Simulation summary

With r²SCAN, we obtain for RhCo5 (No. 123) (lattice parameters set to RhCu5 values) a mean density of states in a window of roughly ±0.2 eV centred on EF of 0.783 states/eV per atom, an electron spin polarization in an energy window around EF of -59.47 % and a largest single-site spin moment (m_max) of 2.079 μB.
Calculations on BaLaHf2O5 (No. 123) with r2SCAN+D3(BJ)-ATM yield a mean density of states in a window of roughly ±0.2 eV centred on EF of 0.154 states/eV per atom.
With LDA (VWN), we obtain for Lu2N (No. 166) (lattice parameters set to Sc2N values) a mean density of states in a window of roughly ±0.2 eV centred on EF of 0.587 states/eV per atom and a mean carrier speed at the Fermi energy of 3.912 10⁵ m/s.
With r2SCAN+rVV10, we obtain for Hf2Nb5 (No. 166) a mean density of states in a window of roughly ±0.2 eV centred on EF of 1.383 states/eV per atom.
With HSE, we obtain for VW (No. 227) a mean density of states in a window of roughly ±0.2 eV centred on EF of 0.772 states/eV per atom and a mean carrier speed at the Fermi energy of 5.966 10⁵ m/s.
With WC, we obtain for BaAgCuAs2 (No. 119) (lattice parameters set to BaMgCuAs2 values) a mean density of states in a window of roughly ±0.2 eV centred on EF of 0.523 states/eV per atom.
Calculations on TaWGeSi3 (P4mm) with WC yield a mean density of states in a window of roughly ±0.2 eV centred on EF of 0.231 states/eV per atom.
With GGA-PBEsol, we obtain for TaSi4C5 (No. 8) a mean density of states in a window of roughly ±0.2 eV centred on EF of 0.240 states/eV per atom.
Calculations on ordered Mo0.5W1.5Ta (No. 38) with TPSS yield a mean density of states in a window of roughly ±0.2 eV centred on EF of 0.444 states/eV per atom.
With HISS+SOC, we obtain for Y2RhAuAl4 (Amm2) a mean density of states in a window of roughly ±0.2 eV centred on EF of 0.310 states/eV per atom.
With LDA, we obtain for Zr2Cu2Ag2InAl (P-4m2) (on the lattice of Zr2Pd2Ag2InAl) a mean density of states in a window of roughly ±0.2 eV centred on EF of 0.376 states/eV per atom.
Calculations on V2CSi (Pmn21) (on the lattice of Mo2CSi) with r2SCAN+SOC yield a mean density of states in a window of roughly ±0.2 eV centred on EF of 0.546 states/eV per atom.
With GGA-PBEsol, we obtain for LaPd4Zn (No. 65) (-4.5% biaxial strain parallel to (100), zero out-of-plane strain) a mean density of states in a window of roughly ±0.2 eV centred on EF of 0.363 states/eV per atom, a strain energy of 82.21 meV per atom and an average in-plane stress (tensile positive) of -18.76 GPa.
With rMS-RPBEl, we obtain for Y3InN (No. 221) a mean density of states in a window of roughly ±0.2 eV centred on EF of 0.403 states/eV per atom.
With GAM, we obtain for YAu3Ge (No. 99) a mean density of states in a window of roughly ±0.2 eV centred on EF of 0.564 states/eV per atom.
Calculations on Nb4MoAl (No. 123) with LDA yield a mean density of states in a window of roughly ±0.2 eV centred on EF of 0.562 states/eV per atom.